Simulation summary

Ga2AlN2As [P6_3mc] was studied in DFT (LDA), where its density of states within about 0.4 eV of the Fermi energy equals 0.173 states/eV per atom.
Au2MgGeS4 [Pmn2_1] was studied in PET-OMat-S (machine-learned potential) (remark: without LO-TO splitting), where its maximum zone-center phonon frequency (no LO-TO splitting) equals 364 cm^-1.
Within DFT-PBEsol, Mn8Co10NiPd [I4/mmm] (under 7.5 GPa pressure) is found to have a lattice parameter a of 3.910 Å, a cell length c of 28.24 Å, a density of 9.186 g/cc, a ⟨d_NN⟩ of 2.387 Å, a shortest Co–neighbor distance in the first coordination shell of 2.337 Å and a longest center-to-vertex distance in the Co coordination polyhedron of 2.789 Å.
Within hybrid DFT (HSE06), Bi2SbS4 [Imma] (remark: without LO-TO splitting) is found to have a maximum zone-center phonon frequency (no LO-TO splitting) of 276 cm^-1.